First-principles data

At the HSE06+BSE level, orthorhombic GeGa2O4 in Ama2, #40 (under biaxial strain of -1% in the (010) plane) shows a binding energy of the lowest Q = 0 exciton of 0.666 eV, an energy of the first bright exciton of 4.042 eV and a BSE refractive index at 589 nm of 2.098.